First-principles data

Formula, Space group, Case, Functional, Remark, Result
monoclinic ScHf2VC4, "P2/m, no. 10", -4.5% (010) biaxial strain, PBEsol, -, "density of states within about 0.2 eV of the Fermi level 0.198 states/eV per atom; energy relative to the unstrained cell 83.92 meV/atom; mean in-plane stress, positive in tension -28.06 GPa"
orthorhombic ZrV2C2, "Immm, no. 71", -, LAK, -, density of states within about 0.2 eV of the Fermi level 0.365 states/eV per atom
tetragonal U2BiN2, "I4/mmm, no. 139", "(001) biaxial strain, ε∥ = +2.4%, ε⊥ = 0", HSE06, -, density of states within about 0.2 eV of the Fermi level 0.511 states/eV per atom; spin polarisation near the Fermi level 58.62 %; largest spin moment on one atom 1.464 μB
cubic scandium monoantimonide, "Pm-3m, no. 221", -, LAK, -, density of states within about 0.2 eV of the Fermi level 1.083 states/eV per atom
cubic NbMoRuCo, "F-43m, no. 216", +2.4% strain applied along the [111] axis, AM05, -, density of states within about 0.2 eV of the Fermi level 1.437 states/eV per atom; mean Fermi velocity 1.734 10⁵ m/s; spin polarisation near the Fermi level -21.31 %; largest spin moment on one atom 0.309 μB
monoclinic TiTa3C4, "C2/m, no. 12", -, PBEsol, -, density of states within about 0.2 eV of the Fermi level 0.307 states/eV per atom
MnRhCoSi, F-43m, -1% biaxial strain in the (001) plane, LDA, -, density of states within about 0.2 eV of the Fermi level 0.443 states/eV per atom; mean Fermi velocity 4.075 10⁵ m/s; spin polarisation near the Fermi level 19.93 %; largest spin moment on one atom 3.125 μB; magnetocrystalline anisotropy (positive for an easy axis) 0.045 meV/atom; magnetocrystalline anisotropy per volume (positive for an easy axis) 0.604 MJ/m³
rhombohedral AgAu2Sn4, "R-3m, no. 166", -, r2SCAN, doubtful, density of states within about 0.2 eV of the Fermi level 0.396 states/eV per atom
orthorhombic AgSn4, "Ccce, no. 68", -, PBEsol, doubtful, density of states within about 0.2 eV of the Fermi level 0.472 states/eV per atom
Pt5Au, P4/mmm, -, vdW-DF-cx, -, density of states within about 0.2 eV of the Fermi level 1.478 states/eV per atom
hexagonal Cu7Ag, "P-6m2, no. 187", -, PBEsol, -, density of states within about 0.2 eV of the Fermi level 0.346 states/eV per atom
rhombohedral KIn2TiCl6, "R3, no. 146", -3% strain applied along the [1-100] axis, GAM, -, density of states within about 0.2 eV of the Fermi level 0.691 states/eV per atom; spin polarisation near the Fermi level 100 %; largest spin moment on one atom 0.962 μB
tetragonal Zn3BN3, "P4/mmm, no. 123", -, OFR2, -, density of states within about 0.2 eV of the Fermi level 0.065 states/eV per atom
monoclinic La2Ni4Sb2CN, "C2/m, no. 12", "uniaxial [010] strain of +1.5%, laterally clamped", r2SCAN+SOC, -, density of states within about 0.2 eV of the Fermi level 0.685 states/eV per atom
rhombohedral ordered In0.25Ga0.75Ni, "R-3m, no. 166", +4.5% strain applied along the [11-20] axis, PBEsol, -, "density of states within about 0.2 eV of the Fermi level 0.435 states/eV per atom; energy relative to the unstrained cell 8.805 meV/atom; uniaxial stress, positive in tension 5.215 GPa"
tetragonal Ti2MoNi, "P4/mmm, no. 123", lattice parameters set to Ti2MoPd values, revTPSS, -, density of states within about 0.2 eV of the Fermi level 0.972 states/eV per atom; mean Fermi velocity 2.952 10⁵ m/s
cubic HfPdNiAl, "F-43m, no. 216", -, r2SCAN, -, density of states within about 0.2 eV of the Fermi level 0.616 states/eV per atom; mean Fermi velocity 4.384 10⁵ m/s
CoTi2S4, C2/m, at 2 GPa, r2SCAN, -, density of states within about 0.2 eV of the Fermi level 0.579 states/eV per atom
tetragonal RuCu2O5, "I4mm, no. 107", -1.6% (001) biaxial strain, LDA, -, density of states within about 0.2 eV of the Fermi level 0.224 states/eV per atom
tetragonal cobalt digermanide, "P42/mnm, no. 136", +3% (001) biaxial strain, LDA, -, density of states within about 0.2 eV of the Fermi level 0.612 states/eV per atom
monoclinic W2P3, "C2/m, no. 12", -, HSE06, -, density of states within about 0.2 eV of the Fermi level 0.228 states/eV per atom
triclinic Ba2HfBiO6, "P-1, no. 2", -, optPBE-vdW, -, density of states within about 0.2 eV of the Fermi level 0.245 states/eV per atom
orthorhombic YAu, "Cmcm, no. 63", -, r2SCAN+SOC, -, density of states within about 0.2 eV of the Fermi level 0.658 states/eV per atom; mean Fermi velocity 3.548 10⁵ m/s
orthorhombic stannous telluride, "Pnma, no. 62", -0.5% strain applied along the [010] axis, rev-vdW-DF2, -, density of states within about 0.2 eV of the Fermi level 0.025 states/eV per atom
orthorhombic YCo, "Cmcm, no. 63", -1% strain applied along the [100] axis, HSE06, -, density of states within about 0.2 eV of the Fermi level 0.469 states/eV per atom; mean Fermi velocity 4.259 10⁵ m/s
orthorhombic HfTiNi2Si2, "Amm2, no. 38", "(001) biaxial strain, ε∥ = +3%, ε⊥ = 0", r2SCAN, "doubtful: the average over energy may be far from the value at the Fermi level itself, and can even change the other way", density of states within about 0.2 eV of the Fermi level 0.532 states/eV per atom
tetragonal Pd6SbTe2, "I4mm, no. 107", -1% (001) biaxial strain, HSE06, -, "density of states within about 0.2 eV of the Fermi level 0.351 states/eV per atom; energy relative to the unstrained cell 1.504 meV/atom; mean in-plane stress, positive in tension -1.193 GPa"
tetragonal TiCu2Al5, "I4/mmm, no. 139", -, PBEsol, -, density of states within about 0.2 eV of the Fermi level 0.370 states/eV per atom; shear modulus (Hill average) 68.81 GPa; Young's modulus (Hill average) 173.4 GPa; elastic constant C11 214.3 GPa; elastic constant C12 49.58 GPa; elastic constant C13 98.47 GPa
tetragonal W3Si2, "P4/mbm, no. 127", +1% (001) biaxial strain, r2SCAN-L, -, density of states within about 0.2 eV of the Fermi level 0.511 states/eV per atom
cubic Zr4B3C, "Pm-3m, no. 221", -, r2SCAN, -, density of states within about 0.2 eV of the Fermi level 0.471 states/eV per atom
Ti4CrMoPt2, P4/mmm, -, HSE06, "doubtful: a missing or small moment may come from starting with too little spin, or none", density of states within about 0.2 eV of the Fermi level 0.451 states/eV per atom
Co3CuInBi, P3m1, -, N12, -, density of states within about 0.2 eV of the Fermi level 0.777 states/eV per atom; spin polarisation near the Fermi level 15.29 %; largest spin moment on one atom 0.482 μB